Crystal & Space group & Theory & Volume per atom [Å³ per atom] \\
\hline
Au7Cd2Ga2 & No. 12 & HSE06 hybrid DFT & 18.7 \\